[LDA] Hf0.5Zr0.5O2 in the centrosymmetric, antipolar orthorhombic Pbca structure, -2% biaxial strain relative to the polar phase's (001) plane, lowest-energy orientation for this phase, one Hf16Zr16O64 SQS cell (remark: not checked against measurements): shortest edge length of the pseudo-cubic unit cell = 4.897 Å, b_pc (a_pc ≤ b_pc ≤ c_pc) = 5.094 Å, largest pseudocubic lattice parameter = 5.198 Å
[PBEsol] V-doped m-Hf0.5Zr0.5O2 (space group P21/c), 12.5% V and 3.12% charge-compensating vacancies on the cation sites, 0 GPa, Zr14Hf13V4O64 quasirandom supercell, single configuration (remark: not checked against measurements): shortest edge length of the pseudo-cubic unit cell = 5.074 Å, b_pc (a_pc ≤ b_pc ≤ c_pc) = 5.134 Å, largest pseudocubic lattice parameter = 5.320 Å
[LDA] indium and tantalum co-doped ZrO2, monoclinic P21/c polymorph, 12.5% and 12.5% of cation sites respectively, 0 GPa, Zr24In4Ta4O64 quasirandom supercell, single configuration (remark: not checked against measurements): shortest edge length of the pseudo-cubic unit cell = 5.069 Å, b_pc (a_pc ≤ b_pc ≤ c_pc) = 5.170 Å, largest pseudocubic lattice parameter = 5.225 Å
[r2SCAN] orthorhombic antipolar HfO2 (space group No. 61, Pbca) containing titanium on 6.25% of its cation sites, -2% biaxial strain relative to the polar phase's (001) plane, lowest-energy orientation for this phase, one Hf30Ti2O64 SQS cell (remark: not checked against measurements): shortest edge length of the pseudo-cubic unit cell = 4.911 Å, b_pc (a_pc ≤ b_pc ≤ c_pc) = 5.137 Å, largest pseudocubic lattice parameter = 5.217 Å
[r2SCAN] monoclinic (P21/c) Hf0.5Zr0.5O2 with uncompensated vacancies on 1.56% of the O sites, stress-free, one quasi-random Hf16Zr16O63 cell (remark: not checked against measurements): shortest edge length of the pseudo-cubic unit cell = 5.132 Å, b_pc (a_pc ≤ b_pc ≤ c_pc) = 5.206 Å, largest pseudocubic lattice parameter = 5.304 Å
[r2SCAN] orthorhombic antipolar ZrO2 (space group No. 61, Pbca) containing germanium on 6.25% of its cation sites, 0% biaxial strain relative to the polar phase's (111) plane, lowest-energy orientation for this phase, one Zr30Ge2O64 SQS cell (remark: not checked against measurements): shortest edge length of the pseudo-cubic unit cell = 5.046 Å, b_pc (a_pc ≤ b_pc ≤ c_pc) = 5.099 Å, largest pseudocubic lattice parameter = 5.261 Å
[PBEsol] non-polar orthorhombic (Pbcn) Hf0.5Zr0.5O2 with Sc on 6.25% of the cation sites and compensating vacancies on 1.56% of the O sites, stress-free, one quasi-random Hf15Zr15Sc2O63 cell (remark: not checked against measurements): shortest edge length of the pseudo-cubic unit cell = 4.955 Å, b_pc (a_pc ≤ b_pc ≤ c_pc) = 5.198 Å, largest pseudocubic lattice parameter = 5.667 Å
[r2SCAN+rVV10] antipolar orthorhombic (Pbca) ZrO2 co-doped with 12.5 cat.% Sc and 12.5 cat.% Ta, 0 GPa, Zr24Sc4Ta4O64 quasirandom supercell, single configuration (remark: not checked against measurements): shortest edge length of the pseudo-cubic unit cell = 4.999 Å, b_pc (a_pc ≤ b_pc ≤ c_pc) = 5.057 Å, largest pseudocubic lattice parameter = 5.227 Å
[r2SCAN+rVV10] monoclinic ZrO2, space group P21/c, coherent with the (111) plane of the polar phase at -1% biaxial strain, in its own most stable orientation (remark: not checked against measurements; the monoclinic phase is strongly distorted): shortest edge length of the pseudo-cubic unit cell = 5.077 Å, b_pc (a_pc ≤ b_pc ≤ c_pc) = 5.182 Å, largest pseudocubic lattice parameter = 5.384 Å
[LDA] tetragonal (P42/nmc) HfO2 with La on 6.25% of the cation sites and Nb on 6.25% of the cation sites, clamped to the polar phase's (001) plane at 0% biaxial strain, in its own lowest orientation, one quasi-random Hf28La2Nb2O64 cell (remark: not checked against measurements): shortest edge length of the pseudo-cubic unit cell = 5.017 Å, b_pc (a_pc ≤ b_pc ≤ c_pc) = 5.046 Å, largest pseudocubic lattice parameter = 5.203 Å
[r2SCAN+rVV10] t-phase HfO2 (space group P42/nmc) with 6.25 cation% Al and 6.25 cation% P, 0 GPa, Hf28Al2P2O64 quasirandom supercell, single configuration (remark: not checked against measurements; the tetragonal cell is distorted, and is tetragonal only on average): shortest edge length of the pseudo-cubic unit cell = 5.014 Å, b_pc (a_pc ≤ b_pc ≤ c_pc) = 5.046 Å, largest pseudocubic lattice parameter = 5.180 Å
[LDA] t-phase HfO2 (space group P42/nmc) with 12.5 cation% Al and 12.5 cation% Ta, 0 GPa, Hf24Al4Ta4O64 quasirandom supercell, single configuration (remark: not checked against measurements; the tetragonal cell is distorted, and is tetragonal only on average): shortest edge length of the pseudo-cubic unit cell = 4.959 Å, b_pc (a_pc ≤ b_pc ≤ c_pc) = 4.992 Å, largest pseudocubic lattice parameter = 5.149 Å
[LDA] (Al, Y)-codoped HfO2 in the antipolar Pbca structure (6.25% and 6.25% cation substitution, respectively, with compensating vacancies at 3.12% of O sites), 0 GPa, Hf28Al2Y2O62 quasirandom supercell, single configuration (remark: not checked against measurements): shortest edge length of the pseudo-cubic unit cell = 4.971 Å, b_pc (a_pc ≤ b_pc ≤ c_pc) = 5.006 Å, largest pseudocubic lattice parameter = 5.147 Å
[r2SCAN] P21/c monoclinic phase of HfO2 with Si dopants occupying 6.25% of cation sites, +2% biaxial strain relative to the polar phase's (001) plane, lowest-energy orientation for this phase, one Hf30Si2O64 SQS cell (remark: not checked against measurements): shortest edge length of the pseudo-cubic unit cell = 5.097 Å, b_pc (a_pc ≤ b_pc ≤ c_pc) = 5.107 Å, largest pseudocubic lattice parameter = 5.404 Å
[r2SCAN+rVV10] Pca2₁ Hf0.5Zr0.5O2 with 3.12% Ca on cation sites, compensated by vacancies on 1.56% of O sites, +3% biaxial strain relative to the polar phase's (111) plane, lowest-energy orientation for this phase, one Zr16Hf15CaO63 SQS cell (remark: not checked against measurements): shortest edge length of the pseudo-cubic unit cell = 5.111 Å, b_pc (a_pc ≤ b_pc ≤ c_pc) = 5.128 Å, largest pseudocubic lattice parameter = 5.316 Å
[LDA] antipolar orthorhombic (Pbca) ZrO2 with Sb on 12.5% of the cation sites and compensating vacancies on 3.12% of the O sites, stress-free, one quasi-random Zr28Sb4O62 cell (remark: not checked against measurements): shortest edge length of the pseudo-cubic unit cell = 5.038 Å, b_pc (a_pc ≤ b_pc ≤ c_pc) = 5.083 Å, largest pseudocubic lattice parameter = 5.219 Å